{"compound": "a-InGaZnO (In:Ga:Zn = 1:1:4)", "system": "Ga atom (neighbours O at 1.79, 1.82 and 1.83 Å; H at 1.84 Å; nearest metal In at 3.15 Å; 1.84 Å from the defect) at an O vacancy holding one H (charge +1; as H on metal; the missing O was bonded to 2 Ga and 1 Zn; nearest metals Zn at 1.9 Å, Ga at 1.9 Å, Ga at 1.9 Å, Ga at 3.2 Å and Ga at 3.4 Å)", "method": "LAK ΔSCF on r2SCAN geometries", "remark": "not checked against measurements; a learned potential made the glass; without the cell's charged background, about 0.2 eV higher per unit of positive charge", "core-level Ga 2p binding-energy shift (relative to its element's mean in the defect-free film) [eV]": 0.35}
{"compound": "α-cristobalite SiO2(101) with a single-silanol density of 4.9 nm⁻²", "system": "band of the bend of NH bonded to Hf and N (mixed with the twist of NH2 bonded to Hf and N; the higher in wavenumber of 2 such; one mode per cell) at the reacting site after the step O-HfCl3* + N2H4 → O-HfCl2(NHNH2)* + HCl (earlier: HfCl4 binds at O-H and loses Cl as HCl), cell area 1.6 nm²", "method": "r2SCAN+rVV10", "remark": "not checked against measurements; the product may have lower forms", "infrared intensity (per cell, field normal to the surface) [km/mol]": 4.6}
{"compound": "Ni on S's site in free-standing monolayer 2H-MoS2", "method": "HSE06", "remark": "a hybrid suits the metal reservoir poorly; not checked against measurements", "formation energy when neutral (from fcc Ni and α-S) [eV]": 3.20}
{"compound": "CH3CH adsorbed on Si-terminated TiSi(210) (axes b < c < a)", "method": "r2SCAN+rVV10//rev-vdW-DF2", "remark": "the same calculation in rev-vdW-DF2 missed its lab check", "formation energy (against CH4(g) and H2(g)) [eV]": 1.18}
{"compound": "an isolated pair of neutral K and La atoms", "system": "lowest electronic state found, relative to the separate atoms", "method": "scalar-relativistic r2SCAN", "remark": "not checked against measurements", "interaction energy (0.6 Å apart) [eV]": 1019.7, "interaction energy (0.7 Å apart) [eV]": 610.6, "interaction energy (0.8 Å apart) [eV]": 391.4, "interaction energy (0.9 Å apart) [eV]": 263.0}
{"compound": "gaseous CF3CFBr", "method": "ωB97M-V//ωB97X-D3(BJ)", "remark": "not checked against measurements", "adiabatic ionization energy [eV]": 8.76}
{"compound": "polar orthorhombic (Pca21) Hf0.5Zr0.5O2 with Ce on 6.25% of the cation sites", "system": "(111) film at +1% biaxial strain, one quasi-random Hf15Zr15Ce2O64 cell, uniform polarization reversal with the polar and spacer layers swapping roles", "method": "r2SCAN+rVV10", "remark": "another path to the same state is lower", "volume per cation site (at the transition state) [Å³]": 35.69, "calculated band gap (at the transition state) [eV]": 2.47}
{"compound": "adsorbed Ti(CH2)(CH3) on the Si termination of C49-TiSi2(021) (indexed with a < c < b)", "method": "r2SCAN+rVV10//rev-vdW-DF2", "remark": "the same calculation in rev-vdW-DF2 missed its lab check", "formation energy (against Ti(s), CH4(g) and H2(g)) [eV]": 0.02}
{"compound": "monoclinic InGaZnO4 (IGZO)", "space_group": "No. 10", "system": "Si atom occupying a Ga lattice site complexed with an O self-interstitial, Ga and Zn ordered in rows, charge -1, C1 symmetry, local vibrational mode: the highest of 4", "method": "r2SCAN", "remark": "its lab check passed, but had no case like this", "harmonic wavenumber [cm-1]": 921, "harmonic wavenumber (³⁰Si in place of ²⁸Si at the defect's Si) [cm-1]": 918, "harmonic wavenumber (¹⁸O in place of ¹⁶O at the defect's O) [cm-1]": 882, "harmonic wavenumber (¹⁸O in place of ¹⁶O at an O 1.66 Å from the defect's Si) [cm-1]": 916}
{"compound": "zircon (ZrSiO4)", "system": "As atom occupying a Zr lattice site", "method": "r2SCAN", "distance from the As atom to its nearest neighbour, O (charge +1) [Å]": 1.86, "displacement of the As atom from the lattice site (charge +1) [Å]": 0.41, "distance from the As atom to its nearest neighbour, O (charge 0) [Å]": 1.95, "displacement of the As atom from the lattice site (charge 0) [Å]": 0.36}
{"compound": "reaction Sc(cyclo[C(CH2)CHCHCHCH])(MeCp)* → Sc(MeCp)* + cyclo[C(CH2)CHCHCHCH]* on Al/Sc-terminated Al3Sc(111)", "method": "RPBE//rev-vdW-DF2", "remark": "this method puts whole depositions too far uphill", "reaction energy (each species adsorbed separately) [eV]": -0.14}
{"compound": "monoclinic hafnia", "system": "N atom occupying an O lattice site complexed with a N atom occupying an O lattice site, charge +2, spin 1, on the O site with 3 Hf at a mean 2.08 Å and the O site with 3 Hf at a mean 2.08 Å, about C1 symmetry", "method": "PBEsol on HSE06 geometries", "net spin on all the Hf atoms [electrons]": 0.24, "net spin on all the N atoms [electrons]": 1.50, "net spin on all the O atoms [electrons]": 0.26}
{"compound": "wurtzite gallium(III) nitride", "space_group": "No. 186", "system": "Al atom occupying a Ga lattice site complexed with a F interstitial, ground-state structure at each charge state q", "method": "r2SCAN", "remark": "not checked against measurements", "relaxation volume (charge -1, Fermi level at the valence band top) [Å³]": 6.2, "relaxation volume (charge -1, Fermi level at the conduction band bottom) [Å³]": 0.5, "slope of the formation energy with tensile biaxial strain in the (001) plane (charge -1, Fermi level at the valence band top) [meV/%]": -79, "slope of the formation energy with tensile strain under uniaxial stress along [100] (charge -1, Fermi level at the valence band top, minimum over orientations) [meV/%]": -37, "slope of the formation energy with tensile strain under uniaxial stress along [100] (charge -1, Fermi level at the valence band top, maximum over orientations) [meV/%]": -21}
{"compound": "AlH3* + CuI* -> AlH3I* + Cu* on Al-terminated θ-CuAl2 (001)", "method": "r2SCAN+rVV10//rev-vdW-DF2", "remark": "this method puts whole depositions too far uphill; the surface itself rearranges", "reaction energy (each species adsorbed separately) [eV]": -0.09}
{"compound": "initially bare wurtzite ZnO(10-10) with 3.0 O/nm² each replaced by 2 F", "system": "reaction O(surface) + 2 HF(g) → 2 F(surface) + H2O(g), 1.34 nm² surface cell", "method": "RPBE//r2SCAN+rVV10", "remark": "not checked against measurements", "mean reaction energy (from zero up to this coverage) [eV]": -1.38, "mean reaction energy (from 1.5 per nm² up to this coverage) [eV]": -1.33}
{"compound": "amorphous Al2O3 with 7.2 OH per nm²", "system": "reaction AsH3 → AsH2* + H* (with the H going to the surface's O), 1.11 nm² cell", "method": "optB88-vdW//r2SCAN+rVV10", "remark": "r2SCAN+rVV10 missed its lab check on barriers; a lower path may exist; one patch of a glass that a learned potential made; the slab has a lower form", "activation barrier (from the adsorbed state) [eV]": 1.33, "transition-state energy (relative to the separated reactants) [eV]": 0.91}
{"compound": "gas-phase dissociation Ta(OMe)3⁻ → Ta(OMe)2 + OCH3⁻", "method": "ωB97M-V//ωB97X-D3(BJ)", "remark": "not checked against measurements; a ground state's spin is unsure; the ion is at best metastable", "dissociation energy at 0 K [eV]": 2.80}
{"compound": "amorphous gallium zinc oxide with an atomic Ga:Zn ratio of 1:1", "system": "O atom (of those within 4 Å) whose 1s level changes most at an O vacancy (charge +2)", "method": "LAK ΔSCF on r2SCAN geometries", "remark": "not checked against measurements; a learned potential made the glass; some sites include a lasting rearrangement of the glass", "scatter (1σ) of the core-level O 1s binding-energy shift (over 8 sites) [eV]": 0.74}
{"compound": "pristine Ru(0001)", "system": "reaction [C4H10O3P]H* + Hf(MeCp)2Me(OMe) → [C4H10O3P]Hf(MeCp)2(OMe)* + CH4 (Hf(MeCp)2Me(OMe) = methoxo(methyl)bis(methylcyclopentadienyl)hafnium) at a full inhibitor layer of butylphosphonic acid (bound by BuPO3H2 → PC4H10O3* + ½ H2; 5.7 per nm²), supercell area 1.57 nm², p_gas = 10 Pa", "method": "transition-state theory on optB88-vdW//r2SCAN+rVV10", "remark": "not checked against measurements; from a constrained structure, not a true saddle; its electronic state is in doubt; the final products' energy is unknown; the reference layer relaxed to a lower form; with estimated vibrations", "log10 of the net rate per site in s⁻¹, ignoring competing reactions (150 °C)": -70.6, "log10 of the net rate per site in s⁻¹, ignoring competing reactions (250 °C)": -58.0, "log10 of the net rate per site in s⁻¹, ignoring competing reactions (350 °C)": -49.4}
{"compound": "polar orthorhombic (Pca21) HfO2 with Gd on 6.25% of the cation sites, Ce on 3.12% of the cation sites and compensating vacancies on 1.56% of the O sites", "system": "stress-free, one quasi-random Hf29Gd2CeO63 cell, uniform polarization reversal through the tetragonal structure", "method": "LDA", "remark": "the same calculation in r2SCAN+rVV10 missed its lab check; real films switch at far lower fields", "intrinsic coercive field from the path's steepest slope (forward) [MV/cm]": 13.0, "intrinsic coercive field from the path's steepest slope (backward) [MV/cm]": 9.2}
{"compound": "amorphous indium gallium oxide with an atomic In:Ga ratio of 2:1", "system": "O atom (bonded to 2 In and 1 Ga; 2.83 Å from the defect) at an O vacancy (charge +2; the missing O was bonded to 3 In and 1 Ga; nearest metals Ga at 2.1 Å, In at 2.4 Å, In at 2.6 Å, Ga at 3.2 Å and In at 3.3 Å)", "method": "HSE06 on r2SCAN geometries", "remark": "such values missed their lab check; a learned potential made the glass", "quadrupole coupling C_Q of ¹⁷O [MHz]": 4.60}
{"compound": "HF-modified H-Si(111) (originally one H on each top Si, 2.6 HF/nm² added)", "system": "recoil ejection of SiF3 from the surface, T = 0 K, supercell area 1.15 nm², one trajectory following a 5.535 eV outward normal recoil of the whole SiF3 species, with its Si atom 0.65 Å deeper than the topmost atom and 1 Si–Si bond to the surface", "method": "r2SCAN molecular dynamics", "gain in potential energy (at 14.8 fs) [eV]": 0.67, "gain in potential energy (at 31.3 fs) [eV]": 1.54, "gain in potential energy (at 50.8 fs) [eV]": 2.39, "gain in potential energy (at 73.3 fs) [eV]": 3.24, "gain in potential energy (at 103.3 fs) [eV]": 4.24}
{"compound": "bixbyite indium(III) oxide", "system": "Cu atom occupying an In lattice site, 6-fold O-coordinated In site, mean distance 2.19 Å, total magnetic moment 2 μB for q = 0 and 1 μB for q = -1, metastable configuration for q = 0", "method": "DD-r2SCAN", "remark": "such values missed their lab check", "vertical emission energy if radiative (electron capture at charge 0) [eV]": 0.62, "vertical photoionization energy (electron release from charge -1) [eV]": 2.62}
{"compound": "first activated complex formed when an aqueous HF2⁻ ion breaks the silicon–oxygen bond of the SiO2 model compound Si(OH)F2-OSiH3", "system": "6 further explicit waters, etchant at 1 mol/L, associative path; at this point: Si-F forms", "method": "B3LYP-D4/C-PCM", "Si-O distance (bond to the leaving group) [Å]": 1.618, "magnitude of the imaginary frequency [cm-1]": 136, "Si-F distance (forming bond) [Å]": 2.324, "angle between the forming bond and the bond to the leaving group [degrees]": 80}